First-principles data

single-layer MoS2 on a TiN(110) electrode
functional: r²SCAN+rVV10 with HSE06 band edges
remark: this method failed a lab check: a barrier's change between two contacts, against spectra
Schottky barrier Φn: 0.335 eV
Schottky barrier Φp: 1.742 eV

Y3Ge5 contact on c-BN(110)
functional: r²SCAN with HSE06 band edges
remark: this method failed its lab check
Schottky barrier Φn: 2.52 eV
Schottky barrier Φp: 3.26 eV

4H-SiC–Ti0.6Be0.4O1.16N0.29 interface
functional: r²SCAN with hybrid band edges
remark: a learned potential made the glass; this method failed a lab check: barrier for electrons
ΔEc (Ti0.6Be0.4O1.16N0.29 relative to 4H-SiC): -0.833 eV

Ru(0001) on K-ended KMgF3(001) (cubic perovskite structure)
functional: r²SCAN+rVV10 with HSE06 band edges
Schottky barrier Φn: 5.59 eV

NiGe contact on AlAs(001)
functional: r²SCAN with HSE06 band edges
remark: this method failed a lab check: a barrier's change between two contacts on one III–V crystal; this method failed a lab check: a barrier's change between two nitrides or other such compounds on Si or Ge
Schottky barrier Φn: 0.83 eV
Schottky barrier Φp: 1.16 eV

TiH2(101) on a Ba2PdF6(111) substrate
functional: r²SCAN+rVV10 with HSE06 band edges
remark: this method failed a lab check: a barrier's change between two metals on one substrate
Schottky barrier Φn: 1.37 eV
Schottky barrier Φp: 2.66 eV

ZrS(001) on a SiO2(001) [P4_12_12] substrate
functional: r²SCAN+rVV10 with HSE06 band edges
remark: this method failed a lab check: a barrier's change between two metals on one substrate
Schottky barrier Φn: 2.23 eV
Schottky barrier Φp: 5.32 eV

monolayer ZrS2 on NbS2
functional: r²SCAN+rVV10 with HSE06 band edges
remark: this method failed a lab check: a barrier's change between two contacts, against spectra
Schottky barrier Φn: 1.132 eV
Schottky barrier Φp: 0.855 eV

Ti3Sb contact on Si(001)
functional: r²SCAN with HSE06 band edges
remark: this method failed its lab check
Schottky barrier Φn: 0.29 eV
Schottky barrier Φp: 0.83 eV

Nb3Ga contact on AlGaAs2(110)
functional: r²SCAN with HSE06 band edges
remark: this method failed its lab check
Schottky barrier Φn: 0.55 eV
Schottky barrier Φp: 1.19 eV

monolayer SnSe2 on TiSe2
functional: r²SCAN+rVV10 with HSE06 band edges
remark: this method failed a lab check: a barrier's change between two contacts, against spectra
Schottky barrier Φn: 0.364 eV
Schottky barrier Φp: 1.071 eV

WP2 contact on 6H-SiC(000-1)
functional: r²SCAN with HSE06 band edges
remark: this method failed its lab check
Schottky barrier Φn: 1.54 eV
Schottky barrier Φp: 1.37 eV